{"compound": "Pt2Nb", "space_group": "No. 71", "system": "(110) face, slab: large", "method": "r²SCAN", "adsorption energy of CO by r2SCAN [eV]": -1.65}
{"compound": "Rh18B11", "space_group": "No. 1", "method": "r²SCAN", "adsorption energy of CO by r2SCAN [eV]": -2.271}
{"compound": "Sc2Pt", "space_group": "Pnma", "system": "(010) surface", "method": "r²SCAN", "adsorption energy of CO by r2SCAN [eV]": -3.009}
{"compound": "Nb2NaO4", "space_group": "No. 57", "system": "(010) face, slab: large", "method": "r²SCAN", "adsorption energy of CO by r2SCAN [eV]": -0.41}
{"compound": "D022 TiAl3", "space_group": "I4/mmm", "system": "(112) surface", "method": "r²SCAN", "adsorption energy of CO by r2SCAN [eV]": -1.606}
{"compound": "TaTi7N8", "space_group": "No. 225", "system": "(100) face", "method": "r²SCAN", "adsorption energy of CO by r2SCAN [eV]": -1.246}
{"compound": "Pt2Sn3", "space_group": "P63/mmc", "system": "(10-10) surface", "method": "r²SCAN", "adsorption energy of CO by r2SCAN [eV]": -0.91}
{"compound": "BeTi", "space_group": "No. 221", "system": "(100) face", "method": "r²SCAN", "adsorption energy of CO by r2SCAN [eV]": -4.809}
{"compound": "ZrTaC2", "space_group": "R-3m", "system": "(10-14) surface", "method": "r²SCAN", "adsorption energy of CO by r2SCAN [eV]": -0.769}
{"compound": "GaTiSi", "space_group": "No. 63", "system": "(010) face", "method": "r²SCAN", "adsorption energy of CO by r2SCAN [eV]": -1.63}
{"compound": "Zr2TiN", "space_group": "Immm", "method": "r²SCAN", "remark": "−3.88 eV on another face", "adsorption energy of CO by r2SCAN [eV]": -4.182}
{"compound": "TaThC2", "space_group": "No. 166", "system": "(10-14) face", "method": "r²SCAN", "adsorption energy of CO by r2SCAN [eV]": -1.925}
{"compound": "Pd4Ge", "space_group": "No. 2", "method": "r²SCAN", "remark": "−1.93 eV on another face", "adsorption energy of CO by r2SCAN [eV]": -1.702}
{"compound": "Pt8Mn", "space_group": "No. 139", "system": "(301) face", "method": "r²SCAN", "adsorption energy of CO by r2SCAN [eV]": -1.864}
{"compound": "MnRuAs2", "space_group": "Pmn21", "system": "(011) surface", "method": "r²SCAN", "adsorption energy of CO by r2SCAN [eV]": -1.852}
{"compound": "Hf2Rh6H", "space_group": "Fm-3m", "system": "(111) surface", "method": "r²SCAN", "adsorption energy of CO by r2SCAN [eV]": -2.61}